[hybrid DFT (HSE06)] Ba4OSe3 [R-3m]: theoretical smallest direct gap = 3.023 eV
[PET-MAD-S 1.6 (machine-learned potential)] La2PdSi3 [Pmm2], biaxially strained by +3% in the (001) plane, cell otherwise fixed (remark: without LO-TO splitting): highest zone-center phonon = 356 cm-1
[PET-OMat-S (machine-learned potential)] V4IrAu [P4/mmm]: bulk modulus = 188 GPa
[PET-OMAD-S (machine-learned potential)] InScO3 [R3c] (remark: without LO-TO splitting): highest zone-center phonon = 615 cm-1
[DFT (PBEsol)] Be4CdTe5 [I-4m2]: bulk modulus = 56 GPa
[optB88-vdW] rutile SnO2 [P42/mnm], +2% biaxial strain in the (100) plane, other dimensions held: energy relative to the unstrained cell = 12.67 meV/atom, mean in-plane stress, positive in tension = 8.089 GPa
[DFT (r2SCAN)] CsRb3TeSe [I2_12_12_1]: hole mass (harmonic mean over directions) = 2.258 m_e, highest zone-centre vibration of the computed cell = 97.04 cm⁻¹, energy of mixing from CsRb3Te2 and CsRb3Se2 in the P-4m2 structure = 5.693 meV/atom
[DFT (PBEsol)] BaZn5 [P6/mmm]: density = 6.360 g/cm³, mean distance to the nearest neighbour = 2.696 Å, lattice constant a = 4.271 Å, lattice constant c = 7.672 Å, mean distance from the Zn site to its first shell of neighbours = 2.695 Å
[hybrid DFT (HSE06)] WAlC2 [P3m1]: density of states within about 0.2 eV of the Fermi level = 0.330 states/eV per atom, mean Fermi velocity = 3.802 10⁵ m/s
[HISS] CaZnGa2Al [I-4m2]: lowest optical phonon at the zone centre (negative if imaginary) = 95.89 cm⁻¹
[PET-MAD-S 1.6 (machine-learned potential)] Rh2CuV [Fm-3m] (remark: without LO-TO splitting): highest zone-center phonon = 219 cm-1
[DFT (r2SCAN)] MgZr3 [I4/mmm], (001)-plane biaxial strain: +0.75% (remark: doubtful: the average over energy may be far from the value at the Fermi level itself, and can even change the other way): density of states within about 0.2 eV of the Fermi level = 0.784 states/eV per atom
[WC] Ta3Rh5 [Cmmm]: density of states within about 0.2 eV of the Fermi level = 0.807 states/eV per atom
[DFT (PBEsol)] MgCd3SSe3 [R3m], (0001)-plane biaxial strain: +1% (remark: without LO-TO splitting): highest zone-center phonon = 297 cm-1
[hybrid DFT (HSE06)] Rb3CrO3F3 [R3], lattice parameters set to Rb3MoO3F3 values: mean distance to the nearest neighbour = 2.110 Å, mean distance from the Cr site to its 3 nearest neighbours = 1.611 Å
[PET-MAD-S 1.6+D3(BJ) (machine-learned potential)] HgGaBr4 [P-1], at 4.5 gigapascals: volume = 26.0 Å³/atom
[DFT (PBEsol)] HgZn4Te5 [P3m1]: elastic Debye temperature = 197.2 K
[r²SCAN+SOC] Zr2CN [I41/amd]: volume = 12.6 Å³/atom
[hybrid DFT (HSE06)] AlB2-type vanadium diboride (remark: doubtful: it includes the strain energy of another functional's geometry): formation energy = -0.81 eV/atom [measured: formation enthalpy -203.76 kJ/mol (298 K)]
[MACE-MPA-0 (machine-learned potential)] ScAgZnAl [F-43m], (001)-plane biaxial strain: +3%: lowest optical phonon at the zone centre (negative if imaginary) = 106.3 cm⁻¹
[hybrid DFT (HSE06)] Zn2SnTe2Se2 [P2], at 6 gigapascals: theoretical smallest direct gap = 0.484 eV
[DFT (r2SCAN)] zincblende cadmium selenide, -1% uniaxial deformation along [110]: density = 5.513 g/cm³, mean distance to the nearest neighbour = 2.654 Å, shortest distance from Cd to its first shell of neighbours = 2.654 Å, longest distance from Cd to its first shell of neighbours = 2.657 Å, mean transverse strain = 0.356 % [measured: unstrained CdSe (zincblende, F-43m): density 5.655 g/cm³ (300 K)]
[DFT (r2SCAN)] In4BPSb4 [R3m]: formation energy = 0.18 eV/atom
[DFT (LDA)] TaNb2MoP4 [Pmm2]: volume = 15.1 Å³/atom
[MACE-MPA-0 (machine-learned potential)] Ir2CuZn [P4mm], +0.75% uniaxial strain along [100]: energy relative to the unstrained cell = 0.675 meV/atom, uniaxial stress, positive in tension = 2.072 GPa
[hybrid DFT (HSE06)] Sc2AlN3 [C2/m], +1.5% shear, axes [010] and [100] (remark: without LO-TO splitting): highest zone-center phonon = 779 cm-1
[DFT (r2SCAN)] TaNbCo6 [Fm-3m], (110)-plane biaxial strain: +2%: density = 10.85 g/cm³, mean distance to the nearest neighbour = 2.517 Å, shortest distance from Nb to its first shell of neighbours = 2.517 Å, longest distance from Nb to its first shell of neighbours = 2.597 Å, strain normal to the (110) plane = -1.149 %
[DFT (r2SCAN)] TiMo2RuN4 [P-3m1]: volume = 9.9 Å³/atom
[DFT (PBEsol)] Ti2GaC [R3m]: resistivity at 300 K = 14.3 μΩ cm
[evGW@r²SCAN] CsSnH [Ama2], +0.75% shear, axes [010] and [100]: theoretical smallest direct gap = 1.812 eV
[DFT (LDA)] AgCuTlInTe4 [I-4]: shear modulus (Hill average) = 16.53 GPa, Young's modulus (Hill average) = 44.59 GPa, elastic constant C11 = 62.88 GPa, elastic constant C12 = 42.21 GPa, elastic constant C13 = 42.70 GPa, elastic constant C33 = 62.04 GPa
[DFT (r2SCAN)] Ag2HgSiS3Te [Cm]: theoretical band gap = 0.52 eV